Computed values

- HfO$_2$:Ti (Pca2₁, Ti on 9.38% of cation sites), stress-free cell, one SQS of composition Hf$_{29}$Ti$_3$O$_{64}$, uniform +P to -P reversal, polar ↔ spacer layers: r2SCAN+rVV10 (remark: not checked against measurements) switching barrier 58.6 meV per formula unit, energy of the reversed state relative to the start, with the dopants left in place 0.1 meV per formula unit, spontaneous polarization (half the charge switched along c) 52.5 μC/cm²
- OH-terminated amorphous Al$_2$O$_3$ (7.2 OH nm⁻²), tricarbonyl(trimethylenemethane)ruthenium adsorbed, 1.11 nm² supercell: ωB97M-V//r2SCAN+rVV10 (remark: not checked against measurements; one patch of a glass that a learned potential made; the slab has a lower form) molecular adsorption energy (negative if bound) -0.81 eV
- bare TiN(100) slab, TiI4 adsorbed, 1.16 nm² supercell: r2SCAN+rVV10 (remark: not checked against measurements) molecular adsorption energy (negative if bound) -4.49 eV
- ligand substitution [Fe(CN)$_2$(H$_2$O)$_4$]⁺ + CN⁻ → [Fe(CN)$_3$(H$_2$O)$_3$] + H$_2$O in aqueous solution, ligand, in any protonation state: cyanide: PBE0-D3(BJ)/SMD//B3LYP-D4 with no outer waters (remark: the same calculation in ωB97M-V/SMD missed its lab check; the method's mean absolute error on like measurements is 8.8 log units) log10 of the binding constant at 25 °C 14.5
- gaseous InMeI2, name: diiodo(methyl)indium: binary-encounter-Bethe (BEB) theory on Hartree-Fock orbitals with an ωB97M-V threshold (remark: not checked against measurements) total electron-impact ionization cross section at 70 eV 16.9 Å², total electron-impact ionization cross section at 100 eV 15.8 Å², total electron-impact ionization cross section at 200 eV 11.9 Å², total electron-impact ionization cross section at 500 eV 6.83 Å², total electron-impact ionization cross section at 1000 eV 4.12 Å²
- HfN(100) surface step CH$_3$N(a) → CH$_3$(a) + N(a) (Hf/N-terminated face): rev-vdW-DF2 (remark: the program warned about an electronic state) C-N distance in the transition state (breaking bond) 2.12 Å, magnitude of the transition state's imaginary frequency (rigid slab) 510 cm-1, net Bader charge on the adsorbate in the transition state -1.37 e, zero-point correction to the forward barrier -0.12 eV
- SiOCH, modeled as methylated amorphous SiO$_2$ with 2.8 Si-CH$_3$ and 1.4 OH per nm², reaction C-H* + RuO4 → C-(RuO4·H)* at a full inhibitor layer of HCOOH (bound by HCOOH + OH* → CHO2* + H2O; 1.4 per nm²), less one molecule per cell,, 1.45 nm² supercell: r2SCAN+rVV10 (remark: one patch of a glass that a learned potential made; the slab may have a lower form) reacting H-O distance at the transition state 1.12 Å, reacting O-C distance at the transition state 2.31 Å, reacting C-H distance at the transition state 1.48 Å
- Cl⁺ fragment ion production via e⁻ + WF$_2$Cl$_2$ → WF$_2$Cl + Cl⁺ + 2e⁻ in the gas phase: PBE0-D3(BJ)//ωB97X-D3(BJ) (remark: not checked against measurements) thermochemical threshold energy at 0 K 16.70 eV